crystal	space group	case	theory	result
Cs2TlSb	P21/m	In substituting for Tl, 12.5% In	HSE06 hybrid DFT	theoretical width of the largest electronic gap close to EF 0.840 eV; theoretical electronic gap between occupied and empty levels 0.840 eV
Ti6In2O	#164	(10-10)-oriented surface, d_slab = 5.1 Å	r2SCAN meta-GGA	average distance from each atom to its closest neighbor 2.266 Å; slab thickness between the outermost nuclei 3.481 Å; smallest interatomic separation 2.029 Å
Zn5SSe2Te2	#8	(010)-oriented surface, d_slab = 6.1 Å	HSE06 hybrid DFT	surface energy 0.33 J/m2
Mg4Pd5Sn6	#8	-	SOGGA11	density of electronic states g(E) within roughly 0.4 eV on either side of the Fermi level 0.394 states/eV per atom